Calculated properties

TPSS predicts that 1T-NbS$_{2}$ has a mean density of states in a window of roughly ±0.2 eV centred on E$_{F}$ of 0.602 states/eV per atom and an avg. Fermi velocity v$_{F}$ of 4.476 10⁵ m/s.
LAK predicts that trigonal ordered ZrS$_{1.5}$Se$_{0.25}$Te$_{0.25}$ [P3m1, trigonal] (on the lattice of Pt4S6SeTe) has a mean density of states in a window of roughly ±0.4 eV centred on E$_{F}$ of 0.199 states/eV per atom.